amorphous In-Ga-Zn oxide (In:Ga:Zn = 3:1:2), O atom (bonded to 4 In; 2.64 Å from the defect) at interstitial H (charge -1; as H on metal; nearest metals In at 1.8 Å, In at 2.0 Å, In at 2.8 Å, In at 3.0 Å and In at 3.4 Å) by r²SCAN (remark: not checked against measurements; a learned potential made the glass; usually not the lowest form at this charge; includes a lasting rearrangement of the glass; without the cell's charged background, about 0.2 eV higher per unit of positive charge; with the core hole its sign may differ) → O 1s binding energy shift in the initial-state approximation, relative to the O mean in the pristine film -0.01 eV, initial-state ΔBE(O 1s) vs. the same atom without the defect 0.07 eV
glassy InGaZnO4, O atom (neighbours Ga at 1.81 Å (which has 4 O), Zn at 1.97 Å (5 O), In at 2.10 Å (5 O); 3.6 Å from the defect) at interstitial H (charge -1; as H on metal; nearest metals Ga at 1.6 Å, Zn at 1.7 Å, In at 2.9 Å, Zn at 3.0 Å and Zn at 3.5 Å) by r²SCAN (remark: not checked against measurements; a learned potential made the glass; usually not the lowest form at this charge; includes a lasting rearrangement of the glass; without the cell's charged background, about 0.2 eV higher per unit of positive charge; with the core hole its sign may differ) → O 1s binding energy shift in the initial-state approximation, relative to the O mean in the pristine film -0.25 eV, initial-state ΔBE(O 1s) vs. the same atom without the defect -0.41 eV